crystal, case, method, remark, Bader charge of the attacked S [e], Bader charge of the leaving S [e], Bader charge of the molecule's Br [e], Bader charge of the transferred H [e]
GeS2 in the amorphous state, "reaction S-S + HBr → S-Br + H-S of one molecule with one S-S bond, at one 2.06 Å bond picked for a low product, with the attacked S bonded to 1 S and 1 Ge, and the leaving S to 1 S and 1 Ge at an angle of 114° to the bond, with the molecule beside it, before it reacts", r2SCAN+rVV10, a learned potential made the glass, -0.29, -0.31, -0.14, 0.16